First-principles data

Cu in Fm-3m, cleavage through a sheet of La on Cu sites in the (111) plane, 4.52 La per nm² or 1 per 4 primitive cells of the plane, neutral cell, cut between atomic planes 2.06 Å apart / r2SCAN+rVV10 on r2SCAN geometries (remark: not checked against measurements; the guests by themselves already part the crystal) / change in rigid work of separation per La atom relative to the pure crystal -2.36 eV / maximum traction under rigid separation (estimated at the r2SCAN peak-traction opening) 8.22 GPa / relative change in cohesive strength vs. the pure crystal (estimated at the r2SCAN peak-stress separation) -65.8 %